Calculated properties

[HSE06] orthorhombic Sb2Se3 (space group Pnma), interstitial Mo (remark: a lower state may be missing; less sure for a partly filled d or f shell; a charge may not be stable; an unsure finite-size correction; this method missed its lab check): transition level above valence band (+6/+5) = 0.04 eV, transition level below conduction band (+6/+5) = 1.41 eV
[r2SCAN+rVV10] Re_5 on clean ZrN(100), most stable isomer lying flat on the surface (remark: the flat form isn't level): shortest Re-Re distance within the cluster = 2.36 Å, shortest distance to a surface N atom = 2.01 Å, net Bader charge on the cluster = -1.17 e, net Hirshfeld spin moment on the cluster = 1.8 μB, adhesion energy against the free cluster frozen in this shape (positive if bound) = 14.10 eV
[PBEsol] hydroxylated (001)-oriented monoclinic ZrO₂ surface with 7.5 × 10¹⁴ bridging OH/cm², band of the bend of OH bonded to two Zr (the 3rd highest in wavenumber of 3 such; 3 modes per cell) at the reacting site before the step O-H* + MoO2Cl2 → O-MoO2Cl* + HCl, slab model with a cell area of 1.1 nm² (remark: such values missed their lab check in r2SCAN+rVV10; less sure, as it couples to atoms that were held): harmonic wavenumber (intensity-weighted mean) = 608 cm-1
[PBEsol on rescaled r2SCAN geometries] TiN (space group Fm-3m), (100) cleavage with B occupying interstitial sites on the fracture plane, B at 2.79 atoms per nm² = 1 per 4 primitive cells of the plane, no net charge, fracture between atomic planes spaced 2.12 Å, Ti+N-terminated on both sides (remark: not checked against measurements; may be of another magnetic state): change in the relaxed work of separation per B atom (its segregation energy from the crystal to the new surface, negative if it embrittles) = -2.77 eV, relative change in the relaxed work of separation (from the pure crystal's) = -42.1 %, relaxed work of separation (both faces together) = 1.724 J/m²